Q: What does r²SCAN give for Ru substituting for Al at the Σ3 (111)[1-10] symmetric tilt grain boundary in CsCl-type NiAl (GB solute coverage = 7.04 atoms nm⁻²)?
A: The shortest Ru–Ni interatomic distance is 2.60 angstrom, the shortest Ru–Al interatomic distance is 2.79 angstrom, the Q_Bader of solute Ru is -0.67 e and the expansion normal to the boundary relative to the clean boundary is -0.07 angstrom.